Computed values

At the r2SCAN+rVV10 level, a shorted capacitor of tetragonal (P42/nmc) HfO2 (100) between Ru(0001) electrodes (8 cation planes thick, clamped to the polar phase's lattice, pseudocubic indices, fourfold axis in the plane along the polar phase's long axis, hcp Ru strained to fit the film, abrupt single-domain model, planes counted from an interface, mean of both sides) (remark: not checked against measurements; the electrode is strained by up to 6.4%; the film's middle turned polar) shows a DOS at the Fermi level in cation layer 1 of 0.102 per eV per cation, a DOS at the Fermi level in cation layer 2 of 0.00545 per eV per cation, a DOS at the Fermi level in cation layer 3 of 0.00038 per eV per cation and a DOS at the Fermi level in cation layer 4 of 3.1e-05 per eV per cation.

At the r2SCAN+rVV10 level, a shorted metal-ferroelectric-metal structure of Pca2_1 Hf0.5Zr0.5O2(001) with N-terminated TiN(111) as top and bottom electrodes (8 cation planes thick, ordered alloy, rock-salt TiN strained to fit the film, abrupt single-domain model, polarization counted from cubic fluorite, with 1/2 O added and 1/2 H added for each outermost cation at its top interface, polarized away from the top interface, planes counted from the interface that the polarization points away from) (remark: not checked against measurements; an electrode reconstructed) shows a DOS at the Fermi level in cation layer 1 of 9.2e-05 per eV per cation, a DOS at the Fermi level in cation layer 2 of 6e-06 per eV per cation, a DOS at the Fermi level in cation layer 3 of 4.5e-07 per eV per cation, a DOS at the Fermi level in cation layer 4 of 5.6e-07 per eV per cation, a DOS at the Fermi level in cation layer 5 of 3.9e-06 per eV per cation and a DOS at the Fermi level in cation layer 6 of 2.8e-05 per eV per cation.